First-principles data

formula; space group; case; method; remark; result
bare W(110); -; "(cyclopentadienyl)tris(dimethylamido)hafnium adsorbed on a full inhibitor layer of trimethoxy(propyl)silane (bound by Si(nPr)(OMe)3 → SiC5H13O2* + CH2O* + ½ H2; 2.0 per nm²), less one molecule per cell,, 1.48 nm² cell"; r²SCAN+rVV10; "not checked against measurements; the reference layer relaxed to a lower form"; E_ads of the molecule (negative = bound) -1.85 eV
hydroxylated α-cristobalite SiO₂(101) (single silanols, 4.9 OH/nm²); -; "C atom (in C6H16HfN2; bonded to 3 H and C; one of 2 alike) of the adsorbed product of the step O-H* + O-Hf(NEtMe)3* → (O)2Hf(NEtMe)2* + HNEtMe (earlier: Hf(NEtMe)4 binds at O-H and loses NEtMe as HNEtMe), coverage 0.61 per nm²"; HSE06 ΔSCF on r²SCAN+rVV10 geometries; "its lab check passed, but had no case like this; the product may have lower forms"; BE(C 1s) relative to E_vac of the surface prior to adsorption (single-line experimental calibration) 290.16 eV
the reaction SiH2F2* → SiH2F* + F* on Mo(110); -; -; r²SCAN+rVV10//rev-vdW-DF2; "the same calculation in rev-vdW-DF2 missed its lab check; it probably has a faster way to split"; "activation energy from the adsorbed reactant 0.55 eV; TS energy vs. gas-phase reactant -1.88 eV"
tetragonal Pd₂LaSi₂; I4/mmm, no. 139; r2SCAN structure; PBEsol; -; "ballistic-limit conductance per cross-sectional area, current crossing the (001) plane 0.734 ×10¹⁵ S/m²; ballistic-limit conductance per cross-sectional area, current crossing the (100) plane 0.530 ×10¹⁵ S/m²; ballistic-limit conductance per cross-sectional area, current crossing the (110) plane 0.521 ×10¹⁵ S/m²; ballistic-limit conductance per cross-sectional area, current crossing the (101) plane 0.590 ×10¹⁵ S/m²; ballistic-limit conductance per cross-sectional area, current crossing the (111) plane 0.554 ×10¹⁵ S/m²"
the gas-phase dissociative electron attachment e⁻ + SnMe3(O2CH) → SnMe2(O2CH) + CH3⁻; -; -; r²SCAN-D4//ωB97X-D3(BJ); not checked against measurements; thermochemical reaction threshold ΔE(0 K) 2.81 eV
bare C54-TiSi2(001); -; reaction HfI4 → HfI3* + I*, 1.57 nm² cell, gas at 10 Pa; transition-state theory on optB88-vdW//r²SCAN+rVV10; "r2SCAN+rVV10 missed its lab check on sticking probabilities; other bonds change too; the saddle may be that of another motion; the slab has a lower form"; "Arrhenius Ea of the reaction from the adsorbed state at 250 °C 0.43 eV; base-10 logarithm of the unimolecular rate constant from the adsorbed state in s⁻¹ at 250 °C 8.7; log10 kr (reverse reaction, kr in s⁻¹) at 250 °C 10.0; log10(r_fwd / s⁻¹) per site at 250 °C, reverse reaction neglected 3.9"
monoclinic Hf₀.₅Zr₀.₅O₂, space group P21/c, doped with strontium (3.12% of cation sites) and containing 1.56% compensating oxygen vacancies; -; clamped to the polar phase's (111) plane at +1% biaxial strain, in its own lowest orientation, one quasi-random Zr16Hf15SrO63 cell; r²SCAN+rVV10; -; "theoretical density 8.136 g/cc; effective polar vibrational mode frequency 336 1/cm"
amorphous Si3N4 with 4.3 NH2 and 4.3 NH per nm², carrying the product of N-H* + Mo(NtBu)2(NMe2)2 → N-Mo(NtBu)2(NMe2)* + HNMe2; -; reaction Mo(NtBu)2(NMe2)* + H2 → MoH(NtBu)2* + HNMe2, 2.33 nm² cell; r²SCAN+rVV10; "its edge-sharing tetrahedra may be unusually reactive; one patch of a glass that a learned potential made; the reference surface relaxed to a lower form; the slab has a lower form"; r(Mo–H) for the bond formed, product structure 1.72 Å
gas-phase reaction AlH2Et → AlH3 + C2H4; -; -; ωB97M-V//PBE0-D3(BJ); not checked against measurements; "reaction enthalpy change, ΔH_rxn (298 K) 120.9 kJ mol⁻¹; reaction Gibbs free energy at 298 K and 1 bar 85 kJ mol⁻¹; reaction Gibbs free energy at 500 K and 1 bar 59 kJ mol⁻¹; reaction Gibbs free energy at 700 K and 1 bar 34 kJ mol⁻¹"
one Au atom on free-standing pristine monolayer 1H-WSe2, at 6% biaxial tension; -; where it lands; r²SCAN+rVV10; this method missed its lab check; distance of the atom from the monolayer mid-plane 3.57 Å
gas-phase EI fragmentation pathway Ga(OH)₃ + e⁻ → [Ga(OH)₂]⁺ + OH + 2e⁻; -; -; CCSD(T)//ωB97X-D3(BJ); not checked against measurements; thermochemical reaction threshold ΔE(0 K) 12.22 eV
OH/H₂O-terminated GaN(0001) (3:1, one ligand on every top Ga) after HF adsorption at 7.6 nm⁻²; -; 1.05 nm² cell; r²SCAN+rVV10; "a rebuilt layer, which a real surface needn't reach; from a provisional projection; the polar slab has an unscreened field; the starting surface has a lower form"; "ICOHP(F-Ga), mean for added F bonded to 1 Ga -5.88 eV; average F–Ga ICOBI of added F atoms coordinated to 1 Ga 0.51"